According to r2SCAN+rVV10, a free-standing (110) film of 8 cation layers cut from polar orthorhombic (Pca21) Hf0.5Zr0.5O2 (polar axis c, Hf and Zr in alternate planes, with 2 H2O taken up on each face per 37 Å² cell) (remark: not checked against measurements) has a polar displacement at the film centre normalised to bulk, projected on the bulk polarisation direction of 93 %, an absolute in-plane polar displacement of the cations with respect to the anions at mid-film of 0.269 angstrom and a magnitude of the out-of-plane cation–anion polar displacement at the film center of 0.000 angstrom.

At the rev-vdW-DF2 level, Sn_Si defect in a free-standing WSi2N4 monolayer shows a stable charge state at midgap Fermi level of -1 e.

According to LAK on r2SCAN geometries, an O atom (bonded to 2 Ga and 1 Zn; 3.87 Å from the defect) at interstitial H (charge +1; as a hydroxyl; nearest metals Zn at 2.4 Å, Zn at 2.5 Å, In at 2.7 Å, Ga at 2.7 Å and Zn at 2.8 Å) in amorphous phase of InGaZnO4 (3 K/ps quench) (remark: such values missed their lab check; a learned potential made the glass; includes a lasting rearrangement of the glass) has a ¹⁷O C_Q of 3.58 MHz.

According to DFT-r2SCAN, an In atom (neighbours O at 2.02, 2.10, 2.20, 2.37 and 2.42 Å; nearest metal Zn at 3.15 Å; 2.07 Å from the defect) at an O vacancy (charge +2; the missing O was bonded to 2 In and 1 Zn; nearest metals In at 2.1 Å, In at 2.4 Å, Zn at 2.7 Å, Ga at 3.1 Å and Zn at 3.4 Å) in amorphous indium gallium zinc oxide with an atomic ratio of In:Ga:Zn = 2:1:2 (remark: not checked against measurements; a learned potential made the glass; without the cell's charged background, about 0.2 eV higher per unit of positive charge; with the core hole its sign may differ) has an In 1s BE shift (initial state only) vs. mean In BE of the defect-free film of 0.91 eV and a ΔEB(In 1s, initial state) with respect to the same site in the defect-free cell of 0.97 eV.

At the harmonic transition-state theory on r2SCAN+rVV10//rev-vdW-DF2 level, the reaction AlH2(N(CH3)3)* → AlH2* + N(CH3)3* on Al-terminated θ-CuAl2(001) (remark: the same calculation in rev-vdW-DF2 missed its lab check on barriers) shows a log10 of the forward rate constant in s⁻¹ at 200 °C of 4.7, a log10 of the forward rate constant in s⁻¹ at 300 °C of 6.3, a log10 of the forward rate constant in s⁻¹ at 400 °C of 7.4 and a log10 of the reverse rate coefficient in s⁻¹ per surface site at 300 °C, for unit coverages of the reacting species of 7.4.

At the transition-state theory on optB88-vdW//r2SCAN+rVV10 level, the reaction O-H* + Ru(EtCp)2 → O-Ru(EtCp)* + EtCpH (Ru(EtCp)2 = bis(ethylcyclopentadienyl)ruthenium) at a full inhibitor layer of acetylacetone (enol) (bound by Hacac → C5H7O2* + H*; 0.7 per nm²) on amorphous SiO2 surface with an OH density of 4.1 nm⁻² (1.45 nm² cell, gas at 10 Pa) (remark: not checked against measurements; one patch of a glass that a learned potential made; the product can fall back, so it assumes a further step that takes 1 s; the slab has a lower form; with estimated vibrations) shows a log10 of the net rate per site in s⁻¹ at 150 °C, for this reaction in the absence of competing ones of -10.7, a log10 of the net rate per site in s⁻¹ at 250 °C, for this reaction in the absence of competing ones of -10.2 and a log10 of the net rate per site in s⁻¹ at 350 °C, for this reaction in the absence of competing ones of -10.3.

At the rev-vdW-DF2 level, Rh(C2H4)2(acac) on Rh(111) (acac: acetylacetonate) (remark: this method missed its lab check) shows a surface binding energy of the adsorbate, Eb (negative if bound) of -2.46 eV and a formation energy w.r.t. Rh(s) + CH4(g) + H2O(g) + H2(g) of 7.63 eV.

According to DFT-r2SCAN, the Al self-interstitial in wurtzite AlN (charge -1, atom: Al with 1 N at 1.80 Å and 5 Al at 2.18 to 2.59 Å, part of the defect) has a net Bader charge on Al in the ground state of -0.24 e and a change in Al Bader charge relative to the perfect crystal of -2.64 e.

According to rev-vdW-DF2, the reaction Ti(N(CH3)2)* + H* → Ti* + HN(CH3)2* on Si-terminated TiSi(210) (axes b < c < a) (remark: this method puts whole depositions too far uphill) has an energy of reaction with all species adsorbed separately of 0.57 eV.

According to LAK + Boltzmann transport with a constant mean free path, HgSr [Pm-3m, no. 221] (r2SCAN structure) (remark: the same calculation in r2SCAN missed its lab check) has a weak-field ordinary Hall coefficient at 295 K of 0.457 ×10⁻¹⁰ m³/C.

According to r2SCAN+rVV10, a 6-atom Mo cluster on TiN(111) capped by 1 ML F occupying the N sites of the following layer (lowest form found, unreacted with the surface) (remark: this method missed its lab check; a larger cell may hold a lower, longer shape; rests on an intact structure that is metastable against reacting with the surface; an idealized termination) has a reaction energy for dissociation into adsorbed fragments of 4 and 2 atoms of 5.19 eV.

According to HSE06 on r2SCAN geometries, an O atom (bonded to 1 In, 1 Ga and 2 Zn at 1.87 to 2.19 Å) in amorphous In-Ga-Zn oxide (In:Ga:Zn = 1:1:4) (defect-free, quenched sample 4) (remark: such values missed their lab check; a learned potential made the glass) has a ¹⁷O C_Q of -1.85 MHz.